Task: estimate the r2SCAN + T-matrix and Boltzmann transport result for Sb on Zn's site in ZnInGaO4 in R3m (ordered model, charge +1, no free-carrier scattering, 1e20 defects/cm³) (remark: this method missed its lab check on dopants that give free carriers; the defect's scattering is probably a little low; the real, disordered material conducts heat much less well).
Answer: mean phonon-defect scattering rate from the force-constant change alone (0.5 THz) 0.63 ns⁻¹, mean phonon-defect scattering rate from the force-constant change alone (1 THz) 18 ns⁻¹, mean phonon-defect scattering rate from the force-constant change alone (1.5 THz) 300 ns⁻¹, mean phonon-defect scattering rate from the force-constant change alone (2 THz) 170 ns⁻¹, mean phonon-defect scattering rate from the force-constant change alone (3 THz) 65 ns⁻¹ and mean phonon-defect scattering rate from the force-constant change alone (4 THz) 53 ns⁻¹

Q: What does PBEsol (partly with r2SCAN force constants) + T-matrix and Boltzmann transport give for Ta incorporated on the C sublattice in 4H-SiC in P6_3mc (4H crystal with 1E20 cm-3 defects of charge +1, Ta sitting off the k-type C lattice site, carrier-phonon scattering omitted) (remark: the same calculation in r2SCAN missed its lab check on dopants that give free carriers; the defect's scattering is probably a little low; from a small supercell, whose images affect the defect strongly)?
A: The mean phonon-defect scattering rate from the force-constant change alone (2 THz) is 0.52 ns⁻¹, the mean phonon-defect scattering rate from the force-constant change alone (3 THz) is 3.0 ns⁻¹, the mean phonon-defect scattering rate from the force-constant change alone (4 THz) is 12 ns⁻¹, the mean phonon-defect scattering rate from the force-constant change alone (6 THz) is 240 ns⁻¹, the mean phonon-defect scattering rate from the force-constant change alone (8 THz) is 190 ns⁻¹ and the mean phonon-defect scattering rate from the force-constant change alone (12 THz) is 150 ns⁻¹.

Task: estimate the PBEsol (partly with r2SCAN force constants) + T-matrix and Boltzmann transport result for As incorporated on the O sublattice in beta-Ga2O3 in C2/m (threefold-coordinated O site with two tetrahedral Ga neighbors, +1 charge state, free-carrier scattering neglected, defect concentration 1×10²⁰ cm⁻³) (remark: the same calculation in r2SCAN missed its lab check on dopants that give free carriers; the defect's scattering is probably a little low; the longest shear waves are probably too slow).
Answer: mean phonon-defect scattering rate from the force-constant change alone (1 THz) 0.54 ns⁻¹

Task: estimate the PBEsol (partly with r2SCAN force constants) + T-matrix and Boltzmann transport result for B incorporated on the Ga sublattice in GaAs (neutral, defect concentration 1 × 10²⁰ cm⁻³) (remark: the same calculation in r2SCAN missed its lab check).
Answer: mean phonon-defect scattering rate from the force-constant change alone (0.5 THz) 0.013 ns⁻¹, mean phonon-defect scattering rate from the force-constant change alone (1 THz) 0.26 ns⁻¹, mean phonon-defect scattering rate from the force-constant change alone (1.5 THz) 3.0 ns⁻¹, mean phonon-defect scattering rate from the force-constant change alone (2 THz) 20 ns⁻¹, mean phonon-defect scattering rate from the force-constant change alone (3 THz) 53 ns⁻¹ and mean phonon-defect scattering rate from the force-constant change alone (4 THz) 2.9 ns⁻¹

Q: What does PBEsol (partly with r2SCAN force constants) + T-matrix and Boltzmann transport give for P incorporated on the Zn sublattice in ZnO (1×10²⁰ cm⁻³ of defects in the +3 charge state, neglecting phonon-carrier scattering) (remark: the same calculation in r2SCAN missed its lab check on dopants that give free carriers; the defect's scattering is probably a little low; the longest shear waves are probably too slow)?
A: The mean phonon-defect scattering rate from the force-constant change alone (0.5 THz) is 0.079 ns⁻¹ and the mean phonon-defect scattering rate from the force-constant change alone (1 THz) is 1.1 ns⁻¹.

Q: What does PBEsol (partly with r2SCAN force constants) + T-matrix and Boltzmann transport give for Si incorporated on the In sublattice in c-In2O3 (In position of site symmetry S6, defect charge +1, defect density 1E20/cm³, electron-phonon scattering not included) (remark: the same calculation in r2SCAN missed its lab check on dopants that give free carriers; the defect's scattering is probably a little low)?
A: The mean phonon-defect scattering rate from the force-constant change alone (0.5 THz) is 0.0085 ns⁻¹, the mean phonon-defect scattering rate from the force-constant change alone (1 THz) is 0.13 ns⁻¹, the mean phonon-defect scattering rate from the force-constant change alone (1.5 THz) is 0.74 ns⁻¹, the mean phonon-defect scattering rate from the force-constant change alone (2 THz) is 3.0 ns⁻¹, the mean phonon-defect scattering rate from the force-constant change alone (3 THz) is 27 ns⁻¹ and the mean phonon-defect scattering rate from the force-constant change alone (4 THz) is 44 ns⁻¹.

Q: What does r2SCAN + T-matrix and Boltzmann transport give for Al on Si's site in zinc-blende GeSi in F-43m (ordered model, charge -1, no free-carrier scattering, 1e20 defects/cm³) (remark: this method missed its lab check on dopants that give free carriers; the change in the bonds probably reaches beyond the atoms calculated; the real, disordered material conducts heat much less well)?
A: The mean phonon-defect scattering rate from the force-constant change alone (0.5 THz) is 0.0026 ns⁻¹, the mean phonon-defect scattering rate from the force-constant change alone (1 THz) is 0.044 ns⁻¹, the mean phonon-defect scattering rate from the force-constant change alone (1.5 THz) is 0.27 ns⁻¹, the mean phonon-defect scattering rate from the force-constant change alone (2 THz) is 1.3 ns⁻¹, the mean phonon-defect scattering rate from the force-constant change alone (3 THz) is 29 ns⁻¹ and the mean phonon-defect scattering rate from the force-constant change alone (4 THz) is 19 ns⁻¹.

Task: estimate the HSE06 (partly with r2SCAN force constants) + T-matrix and Boltzmann transport result for a substitutional B impurity in Ge (1×10²⁰ cm⁻³ of defects in the -1 charge state, neglecting phonon-carrier scattering) (remark: the same calculation in r2SCAN missed its lab check on dopants that give free carriers; from a small supercell, whose images affect the defect strongly).
Answer: mean phonon-defect scattering rate from the force-constant change alone (0.5 THz) 0.0023 ns⁻¹, mean phonon-defect scattering rate from the force-constant change alone (1 THz) 0.044 ns⁻¹, mean phonon-defect scattering rate from the force-constant change alone (1.5 THz) 0.39 ns⁻¹, mean phonon-defect scattering rate from the force-constant change alone (2 THz) 5.3 ns⁻¹, mean phonon-defect scattering rate from the force-constant change alone (3 THz) 41 ns⁻¹ and mean phonon-defect scattering rate from the force-constant change alone (4 THz) 58 ns⁻¹

Task: estimate the PBEsol (partly with r2SCAN force constants) + T-matrix and Boltzmann transport result for Ga incorporated on the Al sublattice in cubic AlP (neutral, defect concentration 1 × 10²⁰ cm⁻³) (remark: the same calculation in r2SCAN missed its lab check).
Answer: mean phonon-defect scattering rate from the force-constant change alone (1 THz) 0.0022 ns⁻¹, mean phonon-defect scattering rate from the force-constant change alone (1.5 THz) 0.013 ns⁻¹, mean phonon-defect scattering rate from the force-constant change alone (2 THz) 0.049 ns⁻¹, mean phonon-defect scattering rate from the force-constant change alone (3 THz) 0.46 ns⁻¹, mean phonon-defect scattering rate from the force-constant change alone (4 THz) 1.8 ns⁻¹ and mean phonon-defect scattering rate from the force-constant change alone (6 THz) 0.66 ns⁻¹

Task: estimate the r2SCAN + T-matrix and Boltzmann transport result for C on B's site in cubic BAs in F-43m (charge +1, no free-carrier scattering, 1e20 defects/cm³) (remark: this method missed its lab check on dopants that give free carriers).
Answer: mean phonon-defect scattering rate from the force-constant change alone (1.5 THz) 0.0048 ns⁻¹, mean phonon-defect scattering rate from the force-constant change alone (2 THz) 0.019 ns⁻¹, mean phonon-defect scattering rate from the force-constant change alone (3 THz) 0.14 ns⁻¹, mean phonon-defect scattering rate from the force-constant change alone (4 THz) 0.80 ns⁻¹, mean phonon-defect scattering rate from the force-constant change alone (6 THz) 6.0 ns⁻¹ and mean phonon-defect scattering rate from the force-constant change alone (8 THz) 6.7 ns⁻¹

Q: What does HSE06 (partly with r2SCAN force constants) + T-matrix and Boltzmann transport give for C on Mg's site in MgO in Fm-3m (charge +2, C relaxed off the site, no free-carrier scattering, 1e20 defects/cm³) (remark: the same calculation in r2SCAN missed its lab check on dopants that give free carriers; the defect's scattering is probably a little low)?
A: The mean phonon-defect scattering rate from the force-constant change alone (2 THz) is 4.4 ns⁻¹, the mean phonon-defect scattering rate from the force-constant change alone (3 THz) is 19 ns⁻¹, the mean phonon-defect scattering rate from the force-constant change alone (4 THz) is 57 ns⁻¹, the mean phonon-defect scattering rate from the force-constant change alone (6 THz) is 220 ns⁻¹, the mean phonon-defect scattering rate from the force-constant change alone (8 THz) is 260 ns⁻¹ and the mean phonon-defect scattering rate from the force-constant change alone (12 THz) is 280 ns⁻¹.

Task: estimate the HSE06 (partly with r2SCAN force constants) + T-matrix and Boltzmann transport result for P on N's site in beta-Si3N4 in P63/m (6h N site, charge +1, 1 unpaired electron, no free-carrier scattering, 1e20 defects/cm³) (remark: the same calculation in r2SCAN missed its lab check on dopants that give free carriers; the defect's scattering is probably a little low; leaves out scattering by the defect's spin or reorientation; this method makes the pure crystal's conductivity far too high).
Answer: mean phonon-defect scattering rate from the force-constant change alone (2 THz) 2.6 ns⁻¹, mean phonon-defect scattering rate from the force-constant change alone (3 THz) 74 ns⁻¹, mean phonon-defect scattering rate from the force-constant change alone (4 THz) 210 ns⁻¹, mean phonon-defect scattering rate from the force-constant change alone (6 THz) 110 ns⁻¹, mean phonon-defect scattering rate from the force-constant change alone (8 THz) 120 ns⁻¹ and mean phonon-defect scattering rate from the force-constant change alone (12 THz) 120 ns⁻¹

Task: estimate the r2SCAN + T-matrix and Boltzmann transport result for an interstitial C atom in α-Al2O3 in R-3c (1×10²⁰ cm⁻³ of defects in the +4 charge state, neglecting phonon-carrier scattering) (remark: this method missed its lab check on dopants that give free carriers; the defect's scattering is probably a little low).
Answer: mean phonon-defect scattering rate from the force-constant change alone (2 THz) 1.4 ns⁻¹, mean phonon-defect scattering rate from the force-constant change alone (3 THz) 6.5 ns⁻¹, mean phonon-defect scattering rate from the force-constant change alone (4 THz) 24 ns⁻¹, mean phonon-defect scattering rate from the force-constant change alone (6 THz) 260 ns⁻¹, mean phonon-defect scattering rate from the force-constant change alone (8 THz) 290 ns⁻¹ and mean phonon-defect scattering rate from the force-constant change alone (12 THz) 300 ns⁻¹

Q: What does PBEsol (partly with r2SCAN force constants) + T-matrix and Boltzmann transport give for N on O's site in rutile SnO2 in P42/mnm (charge -1, no free-carrier scattering, 1e20 defects/cm³) (remark: the same calculation in r2SCAN missed its lab check on dopants that give free carriers; the defect's scattering is probably a little low)?
A: The mean phonon-defect scattering rate from the force-constant change alone (1.5 THz) is 0.085 ns⁻¹, the mean phonon-defect scattering rate from the force-constant change alone (2 THz) is 0.35 ns⁻¹, the mean phonon-defect scattering rate from the force-constant change alone (3 THz) is 23 ns⁻¹, the mean phonon-defect scattering rate from the force-constant change alone (4 THz) is 26 ns⁻¹, the mean phonon-defect scattering rate from the force-constant change alone (6 THz) is 34 ns⁻¹ and the mean phonon-defect scattering rate from the force-constant change alone (8 THz) is 18 ns⁻¹.

Task: estimate the HSE06 (partly with r2SCAN force constants) + T-matrix and Boltzmann transport result for Cd incorporated on the Al sublattice in AlN (1×10²⁰ cm⁻³ of defects in the -1 charge state, neglecting phonon-carrier scattering) (remark: the same calculation in r2SCAN missed its lab check on dopants that give free carriers; the defect's scattering is probably a little low; from a small supercell, whose images affect the defect strongly).
Answer: mean phonon-defect scattering rate from the force-constant change alone (2 THz) 0.19 ns⁻¹, mean phonon-defect scattering rate from the force-constant change alone (3 THz) 1.1 ns⁻¹, mean phonon-defect scattering rate from the force-constant change alone (4 THz) 5.2 ns⁻¹, mean phonon-defect scattering rate from the force-constant change alone (6 THz) 140 ns⁻¹, mean phonon-defect scattering rate from the force-constant change alone (8 THz) 84 ns⁻¹ and mean phonon-defect scattering rate from the force-constant change alone (12 THz) 60 ns⁻¹

Task: estimate the r2SCAN + T-matrix and Boltzmann transport result for Mo incorporated on the Ga sublattice in GaN (q = +1, S = 2/2, without phonon–carrier scattering, n_def = 1×10²⁰ cm⁻³) (remark: this method missed its lab check on dopants that give free carriers; the defect's scattering is probably a little low; leaves out scattering by the defect's spin or reorientation).
Answer: mean phonon-defect scattering rate from the force-constant change alone (1 THz) 0.055 ns⁻¹, mean phonon-defect scattering rate from the force-constant change alone (1.5 THz) 0.30 ns⁻¹, mean phonon-defect scattering rate from the force-constant change alone (2 THz) 1.1 ns⁻¹, mean phonon-defect scattering rate from the force-constant change alone (3 THz) 13 ns⁻¹, mean phonon-defect scattering rate from the force-constant change alone (4 THz) 47 ns⁻¹ and mean phonon-defect scattering rate from the force-constant change alone (6 THz) 23 ns⁻¹

Q: What does r2SCAN + T-matrix and Boltzmann transport give for a substitutional N impurity in cubic diamond (C) (1×10²⁰ cm⁻³ of defects in the -1 charge state, neglecting phonon-carrier scattering) (remark: this method missed its lab check on dopants that give free carriers)?
A: The mean phonon-defect scattering rate from the force-constant change alone (4 THz) is 0.20 ns⁻¹, the mean phonon-defect scattering rate from the force-constant change alone (6 THz) is 1.2 ns⁻¹, the mean phonon-defect scattering rate from the force-constant change alone (8 THz) is 4.5 ns⁻¹, the mean phonon-defect scattering rate from the force-constant change alone (12 THz) is 41 ns⁻¹, the mean phonon-defect scattering rate from the force-constant change alone (16 THz) is 120 ns⁻¹ and the mean phonon-defect scattering rate from the force-constant change alone (24 THz) is 62 ns⁻¹.

Q: What does HSE06 (partly with r2SCAN force constants) + T-matrix and Boltzmann transport give for I incorporated on the P sublattice in InP (1×10²⁰ cm⁻³ of defects in the +2 charge state, neglecting phonon-carrier scattering) (remark: the same calculation in r2SCAN missed its lab check on dopants that give free carriers; the defect's scattering is probably a little low)?
A: The mean phonon-defect scattering rate from the force-constant change alone (0.5 THz) is 0.067 ns⁻¹, the mean phonon-defect scattering rate from the force-constant change alone (1 THz) is 2.0 ns⁻¹, the mean phonon-defect scattering rate from the force-constant change alone (1.5 THz) is 43 ns⁻¹, the mean phonon-defect scattering rate from the force-constant change alone (2 THz) is 65 ns⁻¹ and the mean phonon-defect scattering rate from the force-constant change alone (3 THz) is 35 ns⁻¹.

Q: What does PBEsol (partly with r2SCAN force constants) + T-matrix and Boltzmann transport give for an interstitial Cu atom in AlAs (1×10²⁰ cm⁻³ of defects in the +1 charge state, neglecting phonon-carrier scattering) (remark: the same calculation in r2SCAN missed its lab check on dopants that give free carriers; the defect's scattering is probably a little low)?
A: The mean phonon-defect scattering rate from the force-constant change alone (0.5 THz) is 0.0033 ns⁻¹, the mean phonon-defect scattering rate from the force-constant change alone (1 THz) is 0.078 ns⁻¹, the mean phonon-defect scattering rate from the force-constant change alone (1.5 THz) is 1.0 ns⁻¹, the mean phonon-defect scattering rate from the force-constant change alone (2 THz) is 48 ns⁻¹, the mean phonon-defect scattering rate from the force-constant change alone (3 THz) is 37 ns⁻¹ and the mean phonon-defect scattering rate from the force-constant change alone (4 THz) is 49 ns⁻¹.

Q: What does HSE06 (partly with r2SCAN force constants) + T-matrix and Boltzmann transport give for C incorporated on the O sublattice in rutile GeO2 (neutral, defect concentration 1 × 10²⁰ cm⁻³) (remark: the same calculation in r2SCAN missed its lab check; the change in the bonds probably reaches beyond the atoms calculated)?
A: The mean phonon-defect scattering rate from the force-constant change alone (1.5 THz) is 0.27 ns⁻¹, the mean phonon-defect scattering rate from the force-constant change alone (2 THz) is 0.90 ns⁻¹, the mean phonon-defect scattering rate from the force-constant change alone (3 THz) is 6.6 ns⁻¹, the mean phonon-defect scattering rate from the force-constant change alone (4 THz) is 41 ns⁻¹, the mean phonon-defect scattering rate from the force-constant change alone (6 THz) is 48 ns⁻¹ and the mean phonon-defect scattering rate from the force-constant change alone (8 THz) is 28 ns⁻¹.

Task: estimate the r2SCAN + T-matrix and Boltzmann transport result for F incorporated on the O sublattice in wurtzite BeO (1×10²⁰ cm⁻³ of defects in the +1 charge state, neglecting phonon-carrier scattering) (remark: this method missed its lab check on dopants that give free carriers; the defect's scattering is probably a little low).
Answer: mean phonon-defect scattering rate from the force-constant change alone (3 THz) 0.20 ns⁻¹, mean phonon-defect scattering rate from the force-constant change alone (4 THz) 0.70 ns⁻¹, mean phonon-defect scattering rate from the force-constant change alone (6 THz) 7.5 ns⁻¹, mean phonon-defect scattering rate from the force-constant change alone (8 THz) 47 ns⁻¹, mean phonon-defect scattering rate from the force-constant change alone (12 THz) 53 ns⁻¹ and mean phonon-defect scattering rate from the force-constant change alone (16 THz) 43 ns⁻¹